Simulation summary

The reaction Si2H6(g) → SiH3* + SiH3* (dissociative adsorption) at two top atoms that surface each other across a trough (bare Si and bare Si) on Si(110) with H termination away from the reaction site (1.25 nm² surface cell) was studied in RPBE//r²SCAN+rVV10 (remark: r2SCAN+rVV10 missed its lab check on barriers; a barrierless path may exist), where its surface reaction barrier from the adsorbed reactant, E_act equals 0.74 eV, its TS energy vs. separated reactants equals 0.94 eV, its reverse reaction barrier equals 2.52 eV and its overall reaction barrier, maximum energy rise from any state to a subsequent state equals 0.94 eV. Within HSE06-D3(BJ)//r²SCAN+rVV10, the etch step (*O)2SiF2 + HF(g) + H2O(g) → (*O)SiF3 + *OH + H2O(g) (HF breaking the Si-O back bond, with H2O as the proton's relay) on OH-terminated a-SiO₂, 4.1 OH/nm² (initial bond lengths at one Si site: Si–F 1.58 and 1.58 Å, Si–O 1.59 and 1.61 Å, cell area 1.45 nm²) (remark: r2SCAN+rVV10 missed its lab check on barriers; one patch of a glass that a learned potential made; one site of one small amorphous model; the reference surface relaxed to a lower form; the surface is metastable, as it has a lower form) is found to have a forward activation barrier starting from the adsorbed reactant of 0.77 eV, an ETS relative to the separated reactants of -0.44 eV and an Ea,reverse relative to an intermediate of 0.73 eV.